Simulation summary

compound	space group	system	theory	result	measured
FeCo	#15	-	DFT-LDA	density of states within about 0.4 eV of the Fermi energy 0.729 states/eV per atom; DOS spin polarization near E$_{F}$ -59.06 %; maximum site-projected spin moment 2.771 μ_B	FeCo (Pm-3m): ordered moment 2.9 μB (for Fe, ordered alloy, neutron diffraction and magnetometer)
SnTa$_{3}$S$_{6}$	#193	+2% (11$\bar{2}$0) biaxial strain	DFT (PBEsol)	density of states within about 0.4 eV of the Fermi energy 0.264 states/eV per atom; strain energy 7.370 meV per atom; average in-plane stress (σ$_{xx}$ + σ$_{yy}$)/2 (tensile > 0) 2.860 GPa	-
ZrTi6N7	R-3m	at 20 GPa	r2SCAN+rVV10	density of states within about 0.4 eV of the Fermi energy 0.369 states/eV per atom	-
CuBaF$_{4}$	#36	uniaxially strained by +2% along [100]	DFT (PBE)	density of states within about 0.4 eV of the Fermi energy 0.323 states/eV per atom	-
GaAl$_{2}$In$_{3}$N$_{3}$As$_{3}$	#8	-	r2SCAN+rVV10	density of states within about 0.4 eV of the Fermi energy 0.072 states/eV per atom	-
VMo$_{2}$WSe$_{8}$	#187	+0.5% (0001) biaxial strain	PBE+D3(BJ)	density of states within about 0.4 eV of the Fermi energy 0.169 states/eV per atom; DOS spin polarization near E$_{F}$ -23.15 %; maximum site-projected spin moment 0.802 μ_B	-
HfSi	#62	at the lattice parameters of TiSi	PBE+SOC	density of states within about 0.4 eV of the Fermi energy 0.218 states/eV per atom	-
4Hb-TaS$_{2}$	-	at the lattice parameters of TaSe$_{2}$	DFT-LDA	density of states within about 0.4 eV of the Fermi energy 0.565 states/eV per atom	-